DFT results

Crystal	Space group	System	Method	Remark	Result
CsRbAg2S6	No. 5	-	HSE06	-	mean Cs–neighbor distance (20 nearest neighbors) 4.128 angstrom; mean Rb–neighbor distance (20 nearest neighbors) 4.112 angstrom
Nb3MoN4	No. 187	-	HSE06	-	N(E) within ~0.4 eV of E_F 0.241 states/eV per atom
Ti3Pd5	Ibam	neutral Ti vacancy (next to 10 Pd and 2 Ti), 32-atom cell	r2SCAN	-	N(E) within ~0.4 eV of E_F 0.728 states/eV per atom
Pd3Ag2Al	No. 12	neutral missing silver atom (V_Ag) (site 3 of 3), 36-atom cell	r2SCAN	-	N(E) within ~0.4 eV of E_F 0.258 states/eV per atom
pyrochlore potassium niobate	-	-	HSE06	-	calculated width of the largest electronic gap close to E_F 4.638 eV; calculated highest occupied to lowest unoccupied eigenvalue gap 4.638 eV
Hf3CoGa3	C2/m	-	HSE06	-	N(E) within ~0.4 eV of E_F 0.472 states/eV per atom
TaNb15	No. 65	neutral missing niobium atom (V_Nb) (site 3 of 7), 32-atom cell, Nb-rich	PBEsol	-	ΔE_f 3.0 eV
(110) Sc5Pt4Ga surface	No. 123	7.0 Å film	HSE06	doubtful: it includes the strain energy of another functional's geometry	surface energy 1.3 J/m^2
(100) Cu5Al2Si surface	No. 139	5.6 Å film	r²SCAN+D4	-	N(E) within ~0.2 eV of E_F 0.316 states/eV per atom
W2Al5	No. 127	neutral missing tungsten atom (V_W), 42-atom cell	HSE06	-	N(E) within ~0.4 eV of E_F 0.327 states/eV per atom
(100) MgSbSe2Br surface	No. 12	13.0 Å film	r2SCAN	-	ionization potential (IP) 5.6 eV
Zn6TeSe5	C2	-	r2SCAN	-	median optical transition energy 4.753 eV; ΔE_mix vs. P6422 ZnTe and P6422 ZnSe 14.96 meV atom⁻¹